Simulation summary

Mo<sub>3</sub>N<sub>2</sub>H (P6<sub>3</sub>/mmc) by r²SCAN -> elastic shear modulus 204 GPa, tensile modulus 512 GPa
KNbSe<sub>2</sub> (P6<sub>3</sub>/mmc) by r²SCAN -> elastic shear modulus 39 GPa, tensile modulus 98 GPa
MgAl2Se4 (Fd-3m) by r2SCAN+rVV10 -> elastic shear modulus 31 GPa, tensile modulus 82 GPa
V<sub>3</sub>MoAl<sub>2</sub>C<sub>2</sub> (P6<sub>3</sub>/mmc) by r²SCAN -> elastic shear modulus 135 GPa, tensile modulus 328 GPa
MgFe<sub>3</sub>Cu<sub>2</sub>Al<sub>4</sub> (P4/mmm) by r2SCAN+rVV10 -> elastic shear modulus 78 GPa, tensile modulus 189 GPa
Th<sub>2</sub>BeSi (Pmmm) by r²SCAN -> elastic shear modulus 57 GPa, tensile modulus 140 GPa
Mn2Rh2C (P4/mmm) by r²SCAN -> elastic shear modulus 92 GPa, tensile modulus 238 GPa
Cu<sub>2</sub>ZnO<sub>4</sub> (I4<sub>1</sub>/a) by r²SCAN -> elastic shear modulus 56 GPa, tensile modulus 150 GPa
Zr<sub>4</sub>V<sub>5</sub>Mo<sub>3</sub> (P-6m2) by GGA-PBEsol -> elastic shear modulus 32 GPa, tensile modulus 90 GPa
K<sub>3</sub>OsNb<sub>2</sub>O<sub>9</sub> (Cmcm) by r²SCAN -> elastic shear modulus 124 GPa, tensile modulus 309 GPa
ZrNb<sub>3</sub>C<sub>4</sub> (R-3m) by r²SCAN -> elastic shear modulus 206 GPa, tensile modulus 499 GPa
Sr<sub>9</sub>La<sub>6</sub>Al<sub>6</sub>Re<sub>2</sub>Tc<sub>2</sub>O<sub>35</sub> (C2/m) by r²SCAN -> elastic shear modulus 95 GPa, tensile modulus 240 GPa
Co<sub>8</sub>Ni<sub>15</sub>B<sub>6</sub> (Fm-3m) by r²SCAN -> elastic shear modulus 103 GPa, tensile modulus 269 GPa
Cr2TeSe (P-6m2) by r²SCAN -> elastic shear modulus 19 GPa, tensile modulus 53 GPa
Li<sub>6</sub>Ni<sub>3</sub>Fe<sub>5</sub>CrO<sub>15</sub> (C2/c) by r2SCAN+U -> elastic shear modulus 101 GPa, tensile modulus 250 GPa
HfOs (Pm-3m) by r2SCAN+rVV10 -> elastic shear modulus 135 GPa, tensile modulus 341 GPa